Simulation summary

## the aqueous cleavage of the Si-Si bond of Si(SiH3)2F-SiH3 (a cluster model of silicon) by acid hydrolysis with H3O⁺, 3 further explicit waters, etchant at 1 mol/L, associative path
LC-ωPBE-D3(BJ)/SMD//B3LYP-D4 results
remark: this method missed its lab check; probably too high, as the hydronium must stay beside the bond
reactant-complex free energy at 25 °C, referenced to the free reactants: 36.8 kJ mol⁻¹
ΔG‡ of TS2 for Si–Si scission with 2 H transfers at 25 °C, measured from the separated reactants: 177.4 kJ mol⁻¹
free energy of the product complex with respect to the isolated reactants at 25 °C: -35.5 kJ mol⁻¹

## the aqueous cleavage of the Si-Si bond of SiH2(OH)-SiH3 (a cluster model of silicon) by F⁻ with NH4⁺, 3 further explicit waters, etchant at 1 mol/L, its parts already together, associative path
ωB97M-V/C-PCM//B3LYP-D4 results
remark: this method missed its lab check
reactant-complex free energy at 25 °C, referenced to the free reactants: 19.6 kJ mol⁻¹
free energy of the Si–F bond-forming transition state TS1 relative to the isolated reactants at 25 °C: 39.1 kJ mol⁻¹
Gibbs free energy at 25 °C of adduct intermediate Int1 referenced to the infinitely separated reactants: 29.0 kJ mol⁻¹
Gibbs free energy ΔG at 25 °C of the second transition state, in which the Si–Si bond breaks, referenced to infinitely separated reactants: 53.3 kJ mol⁻¹
relative Gibbs energy ΔG of INT2 (bond cleaved, incoming group bound to the central atom, 25 °C, separated reactants as zero): 38.3 kJ mol⁻¹
free energy of the product complex with respect to the isolated reactants at 25 °C: -83.7 kJ mol⁻¹

## the aqueous cleavage of the Si-O bond of Si(OH)F2-OH by H2PO4⁻, 3 further explicit waters, etchant at 1 mol/L, associative path
ωB97M-V/C-PCM//B3LYP-D4 results
remark: this method missed its lab check
reactant-complex free energy at 25 °C, referenced to the free reactants: -21.2 kJ mol⁻¹
free energy of the Si–O bond-forming transition state TS1 relative to the isolated reactants at 25 °C: 3.6 kJ mol⁻¹
Gibbs free energy at 25 °C of adduct intermediate Int1 referenced to the infinitely separated reactants: -15.3 kJ mol⁻¹
Gibbs energy ΔG of transition state 2 (transfer of hydrogen) relative to the infinitely separated reactants at 25 °C: 18.5 kJ mol⁻¹
Gibbs energy ΔG of the 2nd intermediate (addition complex) relative to the infinitely separated reactants at 25 °C: 15.8 kJ mol⁻¹
ΔG(TS3, Si–O cleavage) vs. separated reactants at 25 °C: 22.3 kJ mol⁻¹

## the aqueous cleavage of the Si-C bond of Si(OSiH3)(OH)2-CH3 (a cluster model of a low-k organosilicate) by OH⁻ with N(CH3)4⁺, 3 further explicit waters, etchant at 1 mol/L, its parts already together, associative path
LC-ωPBE-D3(BJ)/SMD//B3LYP-D4 results
remark: this method missed its lab check
reactant-complex free energy at 25 °C, referenced to the free reactants: -9.2 kJ mol⁻¹
free energy of the Si–O bond-forming transition state TS1 relative to the isolated reactants at 25 °C: 46.6 kJ mol⁻¹
relative Gibbs energy of the intermediate adduct (25 °C, separated reactants taken as zero): 30.1 kJ mol⁻¹
relative free energy of TS2 at 25 °C (Si-C cleavage and H transfer, separated reactants taken as zero): 133.0 kJ mol⁻¹
free energy of the product complex with respect to the isolated reactants at 25 °C: -106.2 kJ mol⁻¹

## neutral Ti–O bond hydrolysis in Ti(OH)₃–OTi(OH)₃ (TiO₂ cluster model) in water, 1 further explicit water, in pure water, hydrolysis
ωB97M-V/C-PCM//B3LYP-D4 results
remark: this method missed its lab check; includes the metal's uptake of water; the metal may hold too few waters; forms with a further bridge, which can be much lower, were left out
reactant-complex free energy at 25 °C, referenced to the free reactants: 10.9 kJ mol⁻¹
Gibbs free energy of activation for Ti–O bond cleavage at 25 °C relative to the separated reactants: 38.9 kJ mol⁻¹
free energy of the product complex with respect to the isolated reactants at 25 °C: 36.0 kJ mol⁻¹

## the aqueous cleavage of the Si-H bond of SiH(GeH3)(OH)-H (a cluster model of SiGe) by HF, 3 further explicit waters, etchant at 1 mol/L, associative path
DLPNO-CCSD(T)/CBS//B3LYP-D4 plus ωB97M-V/SMD solvation results
remark: this method missed its lab check
reactant-complex free energy at 25 °C, referenced to the free reactants: 25.1 kJ mol⁻¹
relative Gibbs energy of the intermediate adduct (25 °C, separated reactants taken as zero): 70.1 kJ mol⁻¹
G(TS2) − G(separated reactants) for the Si–H bond-breaking and H-transfer step at 25 °C: 76.4 kJ mol⁻¹
free energy of the product complex with respect to the isolated reactants at 25 °C: -73.2 kJ mol⁻¹

## aqueous cleavage of the Si-Ge bond of SiH2-Ge on an edge of a ten-atom cage cut from silicon and capped with H, as on a (100) face, with Si elsewhere (a cluster model of SiGe) by HF2⁻, 3 further explicit waters, etchant at 1 mol/L, associative path
LC-ωPBE-D3(BJ)/SMD//B3LYP-D4 results
remark: this method missed its lab check
reactant-complex free energy at 25 °C, referenced to the free reactants: 27.0 kJ mol⁻¹
free energy of the Si–F bond-forming transition state TS1 relative to the isolated reactants at 25 °C: 67.7 kJ mol⁻¹
Gibbs free energy at 25 °C of adduct intermediate Int1 referenced to the infinitely separated reactants: 60.2 kJ mol⁻¹
relative Gibbs energy ΔG of INT2 (bond cleaved, incoming group bound to the central atom, 25 °C, separated reactants as zero): 87.5 kJ mol⁻¹
Gibbs free energy of TS3 (H transfer) relative to the separated reactants at 25 °C: 80.5 kJ mol⁻¹
free energy of the product complex with respect to the isolated reactants at 25 °C: -13.8 kJ mol⁻¹

## wet-etch step in which HF, with H₃O⁺ present, breaks the Si-Si bond of Si(OH)F-Si on an edge of a ten-atom silicon cluster terminated by H (cluster model of the (100) Si face), in aqueous solution, 3 further explicit waters, etchant at 1 mol/L, its parts already together, associative path
LC-ωPBE-D3(BJ)/SMD//B3LYP-D4 results
remark: this method missed its lab check
reactant-complex free energy at 25 °C, referenced to the free reactants: 23.4 kJ mol⁻¹
ΔG_TS1 referenced to the separate reactants (Si–F bond making and H transfer, T = 25 °C): 53.6 kJ mol⁻¹
Gibbs free energy at 25 °C of adduct intermediate Int1 referenced to the infinitely separated reactants: 37.7 kJ mol⁻¹
free-energy change at 25 °C on going from the separated reactants to the second transition state (in which Si–Si breaks and H is transferred): 107.7 kJ mol⁻¹
relative Gibbs energy ΔG of INT2 (bond cleaved, incoming group bound to the central atom, 25 °C, separated reactants as zero): 99.1 kJ mol⁻¹
free energy of the product complex with respect to the isolated reactants at 25 °C: -69.4 kJ mol⁻¹

## oxidation of the Ge–Ge bond in the Ge model cluster Ge(GeH₃)(OH)F-GeH₃ by aqueous H₂O₂, 3 further explicit waters, etchant at 1 mol/L, multistep oxidation
ωB97M-V/SMD//B3LYP-D4 results
remark: this method missed its lab check
reactant-complex free energy at 25 °C, referenced to the free reactants: 19.2 kJ mol⁻¹
Gibbs free energy of the first transition state (Ge-O bond formation and 2 H transfers) relative to the separated reactants at 25 °C: 67.5 kJ mol⁻¹
relative Gibbs energy of the intermediate adduct (25 °C, separated reactants taken as zero): 66.2 kJ mol⁻¹
ΔG(TS2) vs. separated reactants (Ge–O forming, Ge–Ge and O–O breaking, 25 °C): 119.1 kJ mol⁻¹
free energy of the product complex with respect to the isolated reactants at 25 °C: -360.7 kJ mol⁻¹

## reaction of H₃O⁺(aq) with the low-k SiOCH model cluster Si(CH₃)(OH)₂-OSiH₃ that hydrolyzes the Si–O bond, 2 further explicit waters, etchant at 1 mol/L, associative path
ωB97M-V/SMD//B3LYP-D4 results
remark: this method missed its lab check; probably too high, as the hydronium must stay beside the bond
reactant-complex free energy at 25 °C, referenced to the free reactants: 22.7 kJ mol⁻¹
ΔG_TS1 referenced to the separate reactants (Si–O bond making and H transfer, T = 25 °C): 79.4 kJ mol⁻¹
relative Gibbs energy of the intermediate adduct (25 °C, separated reactants taken as zero): 72.9 kJ mol⁻¹
Gibbs energy of the Si–O cleavage/H-transfer transition state TS2 at 25 °C relative to the reactants at infinite separation: 86.8 kJ mol⁻¹
free energy of the product complex with respect to the isolated reactants at 25 °C: 47.6 kJ mol⁻¹

## aqueous-phase hydrolysis of the Si-O linkage by H₃O⁺ in the Si(OH)₃-OSi(OH)₂F cluster representing SiO₂, 3 further explicit waters, etchant at 1 mol/L, associative path
r2SCAN-D4/SMD//B3LYP-D4 results
remark: this method missed its lab check; probably too high, as the hydronium must stay beside the bond
reactant-complex free energy at 25 °C, referenced to the free reactants: 25.7 kJ mol⁻¹
ΔG_TS1 referenced to the separate reactants (Si–O bond making and H transfer, T = 25 °C): 62.1 kJ mol⁻¹
Gibbs free energy at 25 °C of adduct intermediate Int1 referenced to the infinitely separated reactants: 56.7 kJ mol⁻¹
free energy of the second transition state (2 hydrogen transfers) with respect to the isolated reactants at 25 °C: 79.7 kJ mol⁻¹
Gibbs energy ΔG of the 2nd intermediate (addition complex) relative to the infinitely separated reactants at 25 °C: 82.4 kJ mol⁻¹
free energy of the product complex with respect to the isolated reactants at 25 °C: 42.4 kJ mol⁻¹

## aqueous cleavage of the Si-Si bond of SiH2(NH2)-SiH3 (a cluster model of silicon-rich nitride) by water, 3 further explicit waters, in pure water, associative path
PBE0-D3(BJ)/SMD//B3LYP-D4 results
remark: this method missed its lab check
reactant-complex free energy at 25 °C, referenced to the free reactants: 11.6 kJ mol⁻¹
Gibbs free energy of the first transition state (Si-O bond formation and 4 H transfers) relative to the separated reactants at 25 °C: 65.8 kJ mol⁻¹
Gibbs free energy at 25 °C of adduct intermediate Int1 referenced to the infinitely separated reactants: -8.4 kJ mol⁻¹
Gibbs free energy ΔG at 25 °C of the second transition state, in which the Si–Si bond breaks, referenced to infinitely separated reactants: 62.9 kJ mol⁻¹
relative Gibbs energy ΔG of INT2 (bond cleaved, incoming group bound to the central atom, 25 °C, separated reactants as zero): 48.2 kJ mol⁻¹
free energy of the product complex with respect to the isolated reactants at 25 °C: -87.9 kJ mol⁻¹